Computed values

| Compound | System | Functional | Remark | Result |
|---|---|---|---|---|
| amorphous Si3N4 with 4.3 NH2 and 4.3 NH per nm², carrying the product of N-H* + MoOF4 → N-MoOF3* + HF | reaction MoOF3* + H2 → MoHF3(OH)*, 1.16 nm² cell, gas at 10 Pa | transition-state theory on rev-vdW-DF2//r2SCAN+rVV10 | not checked against measurements; its edge-sharing tetrahedra may be unusually reactive; one patch of a glass that a learned potential made; the product can fall back, so it assumes a further step that takes 1 s; the slab has a lower form; with estimated vibrations | log10 of the net rate per site in s⁻¹, ignoring competing reactions (150 °C) -26.8; log10 of the net rate per site in s⁻¹, ignoring competing reactions (250 °C) -23.6; log10 of the net rate per site in s⁻¹, ignoring competing reactions (350 °C) -21.4; log10 of the net rate per site in s⁻¹, ignoring competing reactions (450 °C) -19.9 |
| bare W(110) | reaction [C5H7O2]* + Ta(NMe2)5 → NMe2* + [C5H7O2]Ta(NMe2)4* (Ta(NMe2)5 = pentakis(dimethylamido)tantalum) at a full inhibitor layer of acetylacetone (enol) (bound by Hacac → C5H7O2* + ½ H2; 2.7 per nm²), 1.48 nm² cell, gas at 10 Pa | transition-state theory on r2SCAN+rVV10 | not checked against measurements; from a constrained structure, not a true saddle; the final products' energy is unknown; with estimated vibrations | log10 of the net rate per site in s⁻¹, ignoring competing reactions (150 °C) -62.1; log10 of the net rate per site in s⁻¹, ignoring competing reactions (250 °C) -51.4; log10 of the net rate per site in s⁻¹, ignoring competing reactions (350 °C) -44.2 |
| a-Al2O3 with an OH site density of 7.2 sites/nm² | reaction [C6H6N]* + WCl5 → Cl* + [C6H6N]WCl4 at a full inhibitor layer of aniline (bound by aniline + OH* → C6H6N* + H2O; 4.5 per nm²), less one molecule per cell,, 1.11 nm² cell, gas at 10 Pa | transition-state theory on optB88-vdW//r2SCAN+rVV10 | not checked against measurements; one patch of a glass that a learned potential made; the slab has a lower form; with estimated vibrations | log10 of the net rate per site in s⁻¹, ignoring competing reactions (250 °C) -0.4; log10 of the net rate per site in s⁻¹, ignoring competing reactions (400 °C) -0.8; log10 of the net rate per site in s⁻¹, ignoring competing reactions (550 °C) -1.0 |
| clean Ru(0001) surface | reaction Ru(dmbd)(CO)3 → Ru(dmbd)(CO)2* + CO* (Ru(dmbd)(CO)3 = tricarbonyl(2,3-dimethylbutadiene)ruthenium) at a full inhibitor layer of acetic acid (bound by AcOH → C2H3O2* + ½ H2; 7.6 per nm²), 1.57 nm² cell, gas at 10 Pa | transition-state theory on r2SCAN+rVV10 | not checked against measurements; a surface atom is drawn up, over an unknown barrier; from a constrained structure, not a true saddle; other bonds change too; the final products' energy is unknown; the inhibitors move aside, over an unknown barrier; the top may be a constrained point on the way into the layer; with estimated vibrations | log10 of the net rate per site in s⁻¹, ignoring competing reactions (150 °C) -63.8; log10 of the net rate per site in s⁻¹, ignoring competing reactions (250 °C) -52.1; log10 of the net rate per site in s⁻¹, ignoring competing reactions (350 °C) -44.2 |
| O-terminated TiN(111) with 1 ML O on the sites of the next N layer and H on 1/3 of the O atoms | reaction O-H* + HfCp(NMe2)3 → O-Hf(C5H5)(NMe2)2* + HNMe2 (with further changes of bonds; HfCp(NMe2)3 = (cyclopentadienyl)tris(dimethylamido)hafnium), 0.93 nm² cell, gas at 10 Pa | transition-state theory on rev-vdW-DF2//r2SCAN+rVV10 | this method missed its lab check on sticking probabilities; an upper limit; crowded by its periodic images; no saddle was found; other bonds change too | log10 of the net rate per site in s⁻¹, ignoring competing reactions (150 °C) 4.1; log10 of the net rate per site in s⁻¹, ignoring competing reactions (250 °C) 4.1; log10 of the net rate per site in s⁻¹, ignoring competing reactions (350 °C) 4.0; log10 of the net rate per site in s⁻¹, ignoring competing reactions (450 °C) 4.0 |
| methylated amorphous SiO2 (a model of SiOCH), with 2.8 Si-CH3 and 1.4 OH per nm² | reaction O-H* + AlHMe2 → O-AlMe2* + H2 (AlHMe2 = hydridodimethylaluminium), 1.45 nm² cell, gas at 10 Pa | transition-state theory on ωB97M-V//r2SCAN+rVV10 | r2SCAN+rVV10 missed its lab check on sticking probabilities; one patch of a glass that a learned potential made; the slab may have a lower form | log10 of the net rate per site in s⁻¹, ignoring competing reactions (150 °C) 4.5; log10 of the net rate per site in s⁻¹, ignoring competing reactions (250 °C) 4.4; log10 of the net rate per site in s⁻¹, ignoring competing reactions (350 °C) 3.9; log10 of the net rate per site in s⁻¹, ignoring competing reactions (450 °C) 3.4 |
| a-HfO2 with an OH site density of 6.7 sites/nm² | reaction [C2H3O2]* + HfCp2Cl2 → Cl* + [C2H3O2]Hf(C5H5)2Cl* (HfCp2Cl2 = dichlorobis(cyclopentadienyl)hafnium) at a full inhibitor layer of acetic acid (bound by AcOH + OH* → C2H3O2* + H2O; 6.7 per nm²), less one molecule per cell,, 1.19 nm² cell, gas at 10 Pa | transition-state theory on rev-vdW-DF2//r2SCAN+rVV10 | not checked against measurements; an unconfirmed saddle; one patch of a glass that a learned potential made; the product can fall back, so it assumes a further step that takes 1 s; with estimated vibrations | log10 of the net rate per site in s⁻¹, ignoring competing reactions (150 °C) -18.6; log10 of the net rate per site in s⁻¹, ignoring competing reactions (250 °C) -17.7; log10 of the net rate per site in s⁻¹, ignoring competing reactions (350 °C) -17.0 |
| hydrogen-terminated silicon (110) surface with one H atom on each topmost Si | reaction SiH4 → SiH3* + H* (opening one of the surface's Si-Si bonds), 1.25 nm² cell, gas at 10 Pa | transition-state theory on HSE06-D3(BJ)//r2SCAN+rVV10 | r2SCAN+rVV10 missed its lab check on sticking probabilities; the product can fall back, so it assumes a further step that takes 1 s; with estimated vibrations | log10 of the net rate per site in s⁻¹, ignoring competing reactions (150 °C) -26.1; log10 of the net rate per site in s⁻¹, ignoring competing reactions (250 °C) -20.7; log10 of the net rate per site in s⁻¹, ignoring competing reactions (350 °C) -17.8; log10 of the net rate per site in s⁻¹, ignoring competing reactions (450 °C) -16.9 |